Within r2SCAN+rVV10, cobalt replacing tin in D019 Ni3Sn (1 in 6) is found to have a substitution energy of 1.39 eV.